Calculated properties

RS-DDH+SOC gives Na4GaI5 (I4/m) a theoretical smallest direct gap of 4.124 eV.
SCAN predicts that Na2KSb (#160) (remark: doubtful: it includes the strain energy of another functional's geometry) has an energy of formation of -0.47 eV per atom.
DFT-HSE06 gives AlGa2NAs2 (#156) an elastic Debye temperature of 340.7 K.
DFT-HSE06 predicts that ThCa2S4 (#65) has a theoretical smallest direct gap of 3.606 eV.
PBEsol+SOC predicts that AgPdSc2 (#225) has a density of states within about 0.2 eV of the Fermi level of 0.806 states/eV per atom.
DFT (LDA) gives CsNaCdSe2 (I-4m2) an energy of formation of -0.97 eV per atom.
DFT-r2SCAN gives AlInHg2Br4 (#8) a bulk modulus of 9 GPa.
HISS predicts that MgRuGa (Pmmm) (+2.4% biaxial strain in the (100) plane) has a volume of 18.3 Å³ per atom.
r2SCAN+rVV10 predicts that Mo2WSe2Te4 (#187) (ε_biax = -1.5% in the (0001) plane) has a volume of 24.1 Å³ per atom.
PET-OMAD-S (machine-learned potential) gives chalcopyrite CuAlS2 (I-42d) (+3% biaxial strain in the (110) plane) an energy relative to the unstrained cell of 14.96 meV/atom and a mean in-plane stress, positive in tension of 4.334 GPa.
DFT-PBEsol predicts that Zn2Cd3MgSe6 (#156) has a lowest optical phonon at the zone centre (negative if imaginary) of 22.42 cm⁻¹.
DFT-HSE06 predicts that NaKTa2S4 (P-3m1) has a theoretical smallest direct gap of 1.929 eV.
optB88-vdW gives Lu3GeSe2 (#71) a density of states within about 0.2 eV of the Fermi level of 0.271 states/eV per atom.
DFT-PBEsol gives Au2MgGeS2Se2 (#5) (remark: doubtful) a static permittivity of 9.7.
DFT-PBEsol predicts that Cd3N (P-6m2) has a volume of 17.3 Å³ per atom.
WC predicts that SrAuSi (P63/mmc) has a density of states within about 0.2 eV of the Fermi level of 0.676 states/eV per atom.